{"compound": "Ti₆IrSn", "space_group": "Pm3̄", "system": "Mössbauer signal from 193Ir nuclei", "method": "DFT (r2SCAN)", "nuclear quadrupole splitting of Ir [mm/s]": 0.01, "main component Vzz of the EFG tensor at Ir [×10²¹ V/m²]": 0.035, "EFG asymmetry parameter η at the Ir site": 0.00}